First-principles data

We ran r2SCAN+rVV10 on Bi$_{3}$RbS$_{5}$ (Pnma) (at 300 kelvin) and found that its lattice thermal conductivity along the a axis within a single 100 nm grain is 0.42 W m-1 K-1, its intragranular κ$_{lat}$ along the b axis (grain size 100 nm) is 1.4 W m-1 K-1 and its lattice thermal conductivity κ$_{L}$ of an individual 100 nm crystallite along the c axis is 0.40 W m-1 K-1.

When TiGeSi (C2/c) is calculated with r²SCAN, the Tc with μ* = 0.10 is 0.22 K and the Tc with μ* = 0.16 is 0.00 K.

When hole transport in SrTe$_{2}$F$_{10}$ (C2/c) is calculated with r2SCAN with spin–orbit coupling, the absolute Seebeck coefficient S(T = 600 K) at doping level N = 1e+18 cm⁻³ is 795 μV K⁻¹, the absolute Seebeck coefficient S(T = 600 K) at doping level N = 1e+19 cm⁻³ is 597 μV K⁻¹, the absolute Seebeck coefficient S(T = 600 K) at doping level N = 1e+20 cm⁻³ is 399 μV K⁻¹ and the absolute Seebeck coefficient S(T = 600 K) at doping level N = 1e+21 cm⁻³ is 204 μV K⁻¹.

We ran r2SCAN+rVV10 on InSr$_{3}$P$_{3}$ (Pnma) and found that its specific heat at constant volume at 298 K is 0.349 J g⁻¹ K⁻¹.